DFT results

Task: estimate the r²SCAN-D4//ωB97X-D3(BJ) result for the reactant-complex minimum on the gas-phase potential energy surface for the oxidative addition Co(CO)$_3$ + HBr → CoHBr(CO)$_3$ (doublet state) (remark: not checked against measurements).
Answer: enthalpy at 298 K relative to the separated reactants -38.9 kJ/mol

Task: estimate the r²SCAN-D4//ωB97X-D3(BJ) result for the post-reaction complex of the gas-phase protolysis RhCl3 + HBr → RhBrCl2 + HCl (total electron spin 0) (remark: not checked against measurements; a ground state's spin is unsure).
Answer: enthalpy at 298 K relative to the separated reactants -71.9 kJ/mol

Task: estimate the PBE0-D3(BJ)//ωB97X-D3(BJ) result for the product complex of the gas-phase ligand exchange Nb((CH3)3CN)(N(CH3)2)3 + Al(CH3)2Cl → Nb((CH3)3CN)(N(CH3)2)2Cl + Al(N(CH3)2)(CH3)2 (singlet) (remark: not checked against measurements).
Answer: enthalpy at 298 K relative to the separated reactants -194.2 kJ/mol

Task: estimate the PW6B95-D3(BJ)//ωB97X-D3(BJ) result for the pre-reaction complex of the gas-phase ligand exchange TaH$_2$F$_3$ + BH$_3$ → TaH$_3$F$_2$ + BH$_2$F (spin multiplicity 1) (remark: not checked against measurements).
Answer: enthalpy at 298 K relative to the separated reactants -192.6 kJ/mol

Task: estimate the PW6B95-D3(BJ)//ωB97X-D3(BJ) result for the product complex of the gas-phase abstraction Zn(CH3)2 + O → Zn(CH2)(CH3) + OH (triplet) (remark: not checked against measurements; a structure keeps a stray imaginary mode).
Answer: enthalpy at 298 K relative to the separated reactants -133.7 kJ/mol

Task: estimate the PW6B95-D3(BJ)//ωB97X-D3(BJ) result for an intermediate species in the vapor-phase ligand exchange of CrO$_2$Cl$_2$ with AlH(CH$_3$)$_2$ producing CrH(O)$_2$Cl and Al(CH$_3$)$_2$Cl (2S+1 = 1, both reactant-side and product-side bonds present) (remark: not checked against measurements).
Answer: enthalpy at 298 K relative to the separated reactants -104.9 kJ/mol

Q: What does PBE0-D3(BJ)//ωB97X-D3(BJ) give for the reactant complex of the gas-phase ligand exchange NiH(tmeda)Cl + AlH3 → NiH2(tmeda) + AlH2Cl (triplet; tmeda: tetramethylethylenediamine) (remark: not checked against measurements; a ground state's spin is unsure)?
A: The enthalpy at 298 K relative to the separated reactants is -159.8 kJ/mol.

Q: What does r²SCAN-D4//ωB97X-D3(BJ) give for the product complex of the gas-phase ligand exchange Sb(N(CH3)2)3 + Si2H6 → SbH(N(CH3)2)2 + CH3N(CH3)SiH2SiH3 (singlet) (remark: not checked against measurements)?
A: The enthalpy at 298 K relative to the separated reactants is -49.6 kJ/mol.

Q: What does PW6B95-D3(BJ)//ωB97X-D3(BJ) give for the reactant complex of the gas-phase abstraction TiCpCl3 + GeH3 → TiCpCl2 + GeH3Cl (doublet state) (remark: not checked against measurements)?
A: The enthalpy at 298 K relative to the separated reactants is -10.2 kJ/mol.

Q: What does r²SCAN-D4//ωB97X-D3(BJ) give for an intermediate of the gas-phase oxidative addition Rh(MeCp) + GeH4 → RhH(GeH3)(MeCp) (triplet PES, product bonds already made and reactant bonds still in place) (remark: not checked against measurements)?
A: The enthalpy at 298 K relative to the separated reactants is -150.3 kJ/mol.

Task: estimate the PW6B95-D3(BJ)//ωB97X-D3(BJ) result for the reactant complex of the gas-phase oxidative addition TaHCp2 + Cl2 → TaHCp2Cl2 (multiplicity = 3) (remark: not checked against measurements; strong spin-orbit coupling is left out).
Answer: enthalpy at 298 K relative to the separated reactants -11.1 kJ/mol

Q: What does PW6B95-D3(BJ)//ωB97X-D3(BJ) give for the exit-channel complex of the gas-phase Mo(CH$_2$CHCH$_2$)$_4$ + Si$_2$H$_6$ → MoH(CH$_2$CHCH$_2$)$_3$ + CH$_2$CHCH$_2$SiH$_2$SiH$_3$ ligand exchange (spin multiplicity 1) (remark: not checked against measurements)?
A: The enthalpy at 298 K relative to the separated reactants is -13.9 kJ/mol.